Calculated properties

Compound, Space group, System, Theory, CBM energy above the H⁺/H₂ redox level at pH 7 (G₀W₀) [eV], "Hole driving force for water oxidation (G0W0, pH 7) [eV]", G0W0 limiting driving force for water splitting at pH 7 [eV]
Tl2TiO5, #62, "(101) surface, against: water", band alignment in G0W0 (on r2SCAN's bands), -1.74, 2.17, -1.74